bare β-Si3N4(0001), band of the antisymmetric Si-N stretch of N bonded to Hf and two Si (3 modes per cell) at the reacting site after the step HfCl4 → HfCl3* + Cl*, 1.5 nm² cell by GGA-PBEsol (remark: the product may have lower forms) => d_avg of the bonds involved in the stretching mode 1.730 Å
Ru(0001) with no preadsorbed species, band of the Ru-C stretch of CH bonded to two C and Ru (mixed with the skeletal bend at CH bonded to two C and Ru; the higher in wavenumber of 2 such; one mode per cell) at the reacting site after the step aniline → NHPh* + H* (aniline dissociates at a bond to H), slab model with a cell area of 1.0 nm² by r2SCAN+rVV10 (remark: the product may have lower forms) => d_avg of the bonds involved in the stretching mode 2.159 Å, interatomic force constant along the bond axis, from the Cartesian Hessian 7.0 eV/Å², relative contribution of the named vibration to the band 53 %
H/Si(001)-(2×1), band of the antisymmetric B-H stretch of BH2 bonded to two Ge (one mode per cell) at the reacting site after the step BH3(g) + H* → BH2* + H2(g) (at a surface Ge atom next to Ge), slab model with a cell area of 2.4 nm² by rev-vdW-DF2 (remark: the product may have lower forms) => d_avg of the bonds involved in the stretching mode 1.207 Å
AlN(10-10), with one NH2 on each top Al and one H on each top N, band of the antisymmetric Si-C stretch of CH3 bonded to Si (mixed with the rock of CH3 bonded to Si; one mode per cell) at the reacting site after the step N-H* + SiMe3(NMe2) → N-SiMe3* + HNMe2, 0.9 nm² cell by r2SCAN+rVV10 (remark: the product may have lower forms) => d_avg of the bonds involved in the stretching mode 1.875 Å, interatomic force constant along the bond axis, from the Cartesian Hessian 14.3 eV/Å², relative contribution of the named vibration to the band 51 %
hydroxylated (-111) surface of monoclinic HfO2 with 2.3 terminal OH/nm² and 2.3 bridging OH/nm², band of the C-N stretch of NH bonded to C and Hf (mixed with the bend of CH bonded to two C; one mode per cell) at the reacting site after the step OH* + aniline → NHPh* + H2O, slab model with a cell area of 1.3 nm² by GGA-PBEsol (remark: the product may have lower forms) => d_avg of the bonds involved in the stretching mode 1.394 Å
amorphous SiO2 surface with 4.1 OH groups per nm², band of the O-H stretch of hydrogen-bonded OH bonded to Si (the highest in wavenumber of 3 such; one mode per cell) at the reacting site after the step O-H* + SiMe3(NMe2) → O-SiMe2(NMe2)* + CH4, slab model with a cell area of 1.5 nm² by rev-vdW-DF2 (remark: one small patch, and a learned potential made the glass; the product may have lower forms) => d_avg of the bonds involved in the stretching mode 0.996 Å
clean Si0.25Ge0.75(001)-2×1, band of the symmetric Si-H stretch of SiH3 bonded to Si (one mode per cell) at the reacting site after the step SiH4(g) → SiH3* + H* (at the two atoms of one dimer (bare Si and bare Si)), 2.5 nm² cell by GGA-PBEsol (remark: the product may have lower forms) => d_avg of the bonds involved in the stretching mode 1.501 Å
surface-hydroxylated α-Al2O3(0001) with bridge-bonded OH at an areal density of 15.3 nm⁻², band of the O-H stretch of hydrogen-bonded OH bonded to two Al and Hf (2 modes per cell) at the reacting site after the step O-H* + HfI4 → O-HfI3* + HI, slab model with a cell area of 1.4 nm² by r2SCAN+rVV10 (remark: the product may have lower forms) => d_avg of the bonds involved in the stretching mode 0.986 Å, interatomic force constant along the bond axis, from the Cartesian Hessian 38.7 eV/Å², hydrogen-bonding distance r(H···O) 2.02 Å
a-Si2N2O with 1.7 NH2, 3.4 OH and 3.4 NH surface sites per nm², band of the antisymmetric N-H stretch of NH2 bonded to Si (2 modes per cell), slab model with a cell area of 1.2 nm² by rev-vdW-DF2 (remark: one small patch, and a learned potential made the glass) => d_avg of the bonds involved in the stretching mode 1.020 Å
hydroxylated monoclinic ZrO2(-111) (bridging OH density 4.5 nm⁻²), band of the O-H stretch of OH bonded to two Zr (6 modes per cell), slab model with a cell area of 1.3 nm² by GGA-PBEsol => d_avg of the bonds involved in the stretching mode 0.975 Å